a single W adatom on Ru(0001) with Ge in a quarter of its top layer | transition-state theory on PBEsol (remark: not checked against measurements; the added element's arrangement is assumed; the prefactor is assumed, and may be tenfold off) | site-to-site jump frequency per path along the easiest direction at 25 °C 0.14 s⁻¹ | site-to-site jump frequency per path along the easiest direction at 100 °C 95 s⁻¹ | site-to-site jump frequency per path along the easiest direction at 250 °C 180000 s⁻¹ | site-to-site jump frequency per path along the easiest direction at 400 °C 1.3e+07 s⁻¹
the aqueous cleavage of the Si-N bond of Si(OH)3-NH2 (a cluster model of silicon nitride) by HF, no further explicit waters, etchant at 1 mol/L, associative path | ωB97M-V/SMD//B3LYP-D4 (remark: this method missed its lab check; the change with temperature is unreliable; ωB97M-V's Si-N barriers are far below those from measured etch rates) | ΔG‡(80 °C, largest rise from reactants or any earlier minimum) 23.6 kJ/mol | log10 k (Eyring, per bond, k in s⁻¹, 80 °C, 1 M etchant) 9.4
Ti$_{2}$AlN (space group P6$_{3}$/mmc), V_Ti–Cl complex, 3-fold Ti-coordinated Cl, one Al transferred from the Al to the Ti sublattice, relative to the defect-free host, Cl supplied by HCl with H$_{2}$ as by-product, Ti at its elemental chemical potential | RPBE on rescaled r²SCAN geometries (remark: not checked against measurements) | solution energy without ZPE correction 4.10 eV | dissolution energy with r2SCAN zero-point correction 4.10 eV
a-InGaZnO (In:Ga:Zn = 1:3:6), O atom (bonded to 1 In, 1 Ga and 1 Zn; to 1 In, 2 Ga and 1 Zn without the defect; 2.60 Å from the defect) at an O vacancy holding two H (charge +2; as one H on metal and a hydroxyl; the missing O was bonded to 1 Ga and 3 Zn; nearest metals Ga at 1.6 Å, Zn at 2.1 Å, Zn at 2.1 Å, Zn at 2.6 Å and In at 3.4 Å) | DFT-r2SCAN (remark: not checked against measurements; a learned potential made the glass; without the cell's charged background, about 0.2 eV higher per unit of positive charge; with the core hole its sign may differ) | initial-state O 1s core-level binding energy shift relative to the O average in the defect-free film 0.11 eV | ΔE$_{B}$(O 1s, initial state) with respect to the same site in the defect-free cell 0.54 eV
aqueous-phase B–O cleavage of the borosilicate glass model B(OH)$_{2}$–OSi(OH)$_{3}$ by the H$_{3}$PO$_{4}$/H$_{3}$O⁺ combination, 3 additional explicit water molecules, 1 M preassociated etchant, associative pathway | ωB97M-V/SMD//B3LYP-D4 (remark: this method missed its lab check; the change with temperature is unreliable) | ΔG‡(80 °C, largest rise from reactants or any earlier minimum) 75.5 kJ/mol | decadic logarithm of the Eyring–Polanyi rate per bond in s⁻¹ at 80 °C with the pre-formed etchant complex at 1 mol dm⁻³ 1.7 | ΔG‡(160 °C, largest rise from reactants or any earlier minimum) 93.4 kJ/mol | decadic logarithm of the Eyring–Polanyi rate per bond in s⁻¹ at 160 °C with the pre-formed etchant complex at 1 mol dm⁻³ 1.7
solid Ti2(C5Me5)2F6, crystalline molecular solid, P21/c symmetry, primitive-cell Z = 6 | rev-vdW-DF2 | mean Ti-F bond length 1.935 Å | mean Ti-C bond length 2.366 Å | mean bridged Ti···Ti interatomic distance 3.325 Å | shortest C···H contact between neighbouring molecules 2.59 Å | shortest F···H contact between neighbouring molecules 2.29 Å | shortest intermolecular H···H distance 2.10 Å
OH-terminated α-cristobalite SiO$_{2}$(101) with 4.9 single Si-OH groups per nm², band of the O-H stretch of weakly hydrogen-bonded OH bonded to Si (the higher in wavenumber of 2 such; 2 modes per cell) at the reacting site before the step O-HfCl3* + glycol → O-HfCl2(OCH2CH2OH)* + HCl (earlier: HfCl4 binds at O-H and loses Cl as HCl), 1.6 nm² per periodic cell | DFT-PBEsol (remark: not checked against measurements) | surface-normal component of the infrared intensity per cell 140 km/mol
amorphous Si4O5N2, reaction Si-N + HCl → Si-Cl + H-N of one molecule with one Si-N bond, at one 1.73 Å bond picked as typical, with the attacked Si bonded to 2 O and 2 N, and the leaving N to 3 Si at angles of 107° and 129° to the bond | r²SCAN+rVV10 (remark: not checked against measurements; a learned potential made the glass) | pre-reaction complex (PRC) formation energy from the free gas molecule and the empty glass host -0.48 eV
cubic ZnS (F-43m) with a 1.56% I fraction on the S sublattice (4.0×10²⁰ cm⁻³), neutral dopants on a regular lattice, r2SCAN cell of the dopant-free crystal, SOC off | DFT-r2SCAN (remark: not checked against measurements) | Fermi level relative to the conduction band minimum in the rigid-band model of the undoped host with the same number of electrons 0.732 eV | D(E$_{F}$) for rigid bands of the pure host at matched electron density 1.1e+21 per eV per cm³
a shorted capacitor of wurtzite Ga0.67Sc0.33N (0001) between B-ended TiB2(0001) electrodes, 8 cation planes thick, ordered alloy with zigzag chains of the rarer cation, AlB2-type TiB2 strained to fit the film, single domain | PBEsol on r²SCAN+rVV10 geometries (remark: the same calculation in HSE06 missed its lab check; the electrode is strained by up to 5.3%; an electrode reconstructed; an interface reacted) | Φ$_{n}$ (P pointing away from the interface) 1.42 eV | electron SBH at the interface on the head side of the polarization vector 2.28 eV | Φ$_{p}$ (P pointing away from the interface) 1.61 eV | Schottky barrier for holes Φ$_{Bp}$ (P toward the contact) 0.74 eV
bare bixbyite In2O3(111), etch step F2(g) → F (on 1 In and 1 O) + F (on 2 In), with the surface's In-O parted (F2 breaking its F-F bond), 1.78 nm² cell | r²SCAN+rVV10 (remark: not checked against measurements) | adsorption energy of the pre-reaction complex (negative if exothermic) -0.46 eV | product energy relative to the separated reactants -2.99 eV | reaction energy of the same dissociation, from separated reactants to the lowest product found (bonding may differ from the equation) -3.16 eV
pristine (10$\bar{1}$0) face of GaN, ordered monolayer of the carboxylic acid C7H5F9O2 (R-COOH → RCOO* + H*, R = 1H,1H,2H,2H-perfluorohexyl, H* on a surface anion), 3.04 molecules/nm², 1 per cell | optB88-vdW on rev-vdW-DF2 geometries (remark: this kind of calculation missed its lab check; such changes were mostly too negative) | vacuum level shift ΔE$_{vac}$ on coating, excluding band bending 0.06 eV
dissociation of adsorbed HI into adsorbed H and I on Si-terminated CoSi$_{2}$(111) | optB88-vdW//rev-vdW-DF2 (remark: the same calculation in rev-vdW-DF2 missed its lab check; probably too high; no saddle, as the path falls straight to the products) | energy barrier of the proposed pathway from the adsorbed reactant 0.12 eV | E$_{max}$(proposed path) − E(gas-phase reactant) -0.22 eV
V2N (space group P-31m), Na on V's site | DFT-r2SCAN (remark: not checked against measurements) | solution energy of Na relative to bulk Na and bulk V 3.42 eV
aluminum diffusion in the Rh lattice | RPBE (remark: the same calculation in r2SCAN missed its lab check) | vacancy-mediated migration barrier of substitutional Al on Rh sites, as an Al–vacancy pair 1.55 eV
aqueous cleavage of the Si-O bond of Si(CH3)2-O in the ring Si(CH3)2O(SiH2O)3 (a cluster model of a low-k organosilicate) by acid hydrolysis with H3O⁺, 3 additional explicit water molecules, 1 M etchant, associative mechanism | PBE0-D3(BJ)/SMD//B3LYP-D4 (remark: this method missed its lab check; a structure keeps a stray imaginary mode; probably too high, as the hydronium must stay beside the bond) | free energy of the adduct intermediate relative to the isolated reactants at 25 °C 103.7 kJ/mol